At the LAK level, the neutral sodium self-interstitial in F2NaRb (R-3m, no. 166) (28-atom supercell, elemental reference states) (remark: doubtful: it includes the strain energy of another functional's geometry) shows an energy of formation of 2.43 eV.